Computed values

wulfenite (lead molybdenum oxide) was studied in r2SCAN with the gap of HSE06, with independent particles, where its highest principal refractive index n_max (450 nm) equals 2.49.